Simulation summary

HSE06 gives vacant O site near the boundary between non-crystalline SiO2 and non-crystalline InGaZnO4 (model 2) (6.6 Å into the amorphous InGaZnO4 from interface 1) (remark: one site in one model; one charge is only metastable; the defect moves or rebonds away from this site; a lower structure may be missing; this method missed its lab check) an ε(+2/+1) − E_VBM, a-InGaZnO4 of 5.63 eV and an ε(+2/0) − E_VBM, a-InGaZnO4 of 3.80 eV.